Simulation summary

formula & space group & system & theory & work function [eV] \\
\hline
Ni2Sc6Ge(101) surface & Immm, #71 & NSP calculation & r2SCAN meta-GGA & 3.70 \\
Rh3Dy2Si(10-11) surface & R-3m, #166 & - & r2SCAN meta-GGA & 3.11 \\
NiNbTe5(010) surface & Cmcm, #63 & NSP calculation & r²SCAN+rVV10 & 4.90 \\
PbPd2BaAs(100) surface & P4/nmm, #129 & - & r2SCAN meta-GGA & 3.56 \\
TaTiSi(101) surface & Fddd, #70 & - & r2SCAN meta-GGA & 4.40 \\
Ru4Co3(21-37) surface & R-3m, #166 & - & r2SCAN meta-GGA & 4.63 \\
Pd15P2 & R-3 & (21-31) surface & r2SCAN meta-GGA & 4.86 \\
TiHfSb(110) surface & I4/mmm, #139 & - & r2SCAN meta-GGA & 3.27 \\